DFT results

monoclinic chromium(II,III) fluoride (space group C2/c) / r²SCAN+U / electron density-of-states effective mass: 5.7 m_0 / conduction-band effective DOS at 300 K: 3.4e+20 cm^-3 / spacing of the two lowest conduction bands in the spin channel of the CBM: 0.57 eV / hole eff. mass: 10 m_0 / effective hole mass for density of states calculations: 13 m_0 / effective density of states in the valence band at 300 K: 1.1e+21 cm^-3
monoclinic C18H8F6N2 (space group P21/c) / r²SCAN+rVV10 / ⟨V_Bader⟩(C): 9.4 Å3 / ⟨V_Bader⟩(H): 6.0 Å3 / ⟨V_Bader⟩(N): 22.3 Å3 / ⟨V_Bader⟩(F): 15.3 Å3
cubic Bi12Ni4Ba (space group Im-3) / r²SCAN+rVV10 / N(E_F): 0.62 per eV per atom
monoclinic Ti(SO4)2·2H2O (space group P21/c) / r²SCAN+rVV10 / effective hole mass for density of states calculations: 5.6 m_0 / effective density of states in the valence band at 300 K: 3.3e+20 cm^-3 / ΔE(VB1–VB2): 0.00 eV
rhombohedral Y2LaCa (space group R3m) / r2SCAN / interband part of Im ε(ω) at a photon energy of 0.5 eV: 67 / interband part of Im ε(ω) at a photon energy of 0.75 eV: 42 / interband part of Im ε(ω) at a photon energy of 1 eV: 32 / interband part of Im ε(ω) at a photon energy of 1.25 eV: 33 / interband part of Im ε(ω) at a photon energy of 1.5 eV: 25 / interband part of Im ε(ω) at a photon energy of 2 eV: 17
rhombohedral Sn3Ba (space group R-3m) / r2SCAN / density of states at the Fermi level with spin-orbit coupling: 0.49 per eV per atom
CuInHfS4 (space group Imma) / r²SCAN with spin–orbit coupling / spin splitting ΔE_VB: 0.00 meV / VB spin-splitting coefficient α: 0.00 eV Å / SOC-induced conduction-band spin splitting: 0.00 meV / coefficient α of the linear-in-k spin splitting in the conduction band: 0.00 eV Å
tetragonal InRh5Hf4 (space group P4/mmm) / r2SCAN / E_form: -0.9 eV/atom
CdNiRhF6 (space group P-31c) / r²SCAN+U / ΔE_hull: 132 meV/atom / density ρ: 5.44 g/cm³
cubic W3Nb (space group Fm-3m) / r2SCAN / theoretical E_gap: 0.0 eV
orthorhombic Ni6MoTa (space group Pmm2) / r2SCAN / density of states at the Fermi level with spin-orbit coupling: 0.65 per eV per atom
Cs3KOBr2 (space group Immm) / r²SCAN+rVV10 / electron density-of-states effective mass: 0.41 m_0 / conduction-band effective DOS at 300 K: 6.5e+18 cm^-3 / energy difference between the first and second conduction bands: 0.75 eV / hole eff. mass: 1.0 m_0 / effective hole mass for density of states calculations: 4.3 m_0 / effective density of states in the valence band at 300 K: 2.3e+20 cm^-3
Zn4OS3 (space group P-43m) / r2SCAN / Bader partial charge averaged over Zn sites: 1.04 e / Bader partial charge averaged over O sites: -1.26 e / Bader partial charge averaged over S sites: -0.97 e
Mg3ZnSn3 (space group Cmmm) / r2SCAN / unscreened Drude plasma frequency ħω_p: 6.85 eV / smallest principal Drude plasma energy ħω_p: 6.63 eV / lowest-energy plasmon: 12.80 eV / localised surface plasmon Q factor (−ε_1/ε_2) for 633 nm light: 1.6 / percentage of solar radiation absorbed by an opaque slab: 20 % / T_vis of a 10 nm film: 25 %
monoclinic SnTiSe4 (space group P2/m) / r²SCAN+rVV10 / absorption cross section per unit volume of a small sphere in water from 400 to 700 nm: 12 μm²/μm³ / absorption cross section per unit volume of a small sphere in water from 700 to 1350 nm: 5.5 μm²/μm³
triclinic CrNpO6H2 (space group P-1) / r²SCAN+U / shortest O–H bond length: 0.97 Å / shortest Np–O bond length: 1.90 Å / shortest Cr–O bond length: 1.96 Å
VNi4Ga3 (space group P4/mmm) / r2SCAN / bulk modulus K: 181 GPa
Sr2Au7Ga12 (space group P-3) / r2SCAN / N(E_F): 0.33 per eV per atom
Sc6CoNi5 (space group Cmmm) / r2SCAN / ω_p: 3.74 eV / RMS Fermi velocity: 3.97 ×10⁵ m/s / ρ_0 × λ: 15.1 ×10⁻¹⁶ Ω m² / ω_p,min: 2.58 eV / maximum Drude plasma frequency: 4.97 eV / ρλ product along the best axis: 9.63 ×10⁻¹⁶ Ω m²
FrCuScF6 (space group Imma) / r²SCAN shifted to the HSE06 gap / index of refraction for a-polarized light (589 nm): 1.53 / n (E ∥ b, λ = 589 nm): 1.47 / refractive index at 589 nm for light polarized along c: 1.49
rhombohedral Ni3Y2Ge (space group R-3m) / r2SCAN / interband part of Im ε(ω) at a photon energy of 3 eV: 13 / interband part of Im ε(ω) at a photon energy of 5 eV: 6.8
rhombohedral HoNaSe2 (space group R-3m) / r²SCAN+rVV10 / shear modulus G: 30.8 GPa / Young's modulus: 75.4 GPa / ν: 0.22 / density ρ: 5.79 g/cm³ / bulk modulus B: 44.4 GPa / universal anisotropic index: 0.42
monoclinic gold monoselenide (space group C2/c) / r2SCAN / density of states at the Fermi level with spin-orbit coupling: 0.26 per eV per atom
triclinic MoNa4O2N2 (space group P-1) / r2SCAN / Bader partial charge averaged over Na sites: 0.86 e / Bader partial charge averaged over Mo sites: 2.28 e / Bader partial charge averaged over O sites: -1.32 e / Bader partial charge averaged over N sites: -1.53 e